(11-20)-oriented rhombohedral ordered AlP0.5As0.5 surface (R-3m), 9.0 Å thick layer by SCAN+rVV10 (remark: doubtful: it includes the strain energy of another functional's geometry) => specific surface energy 0.89 J m-2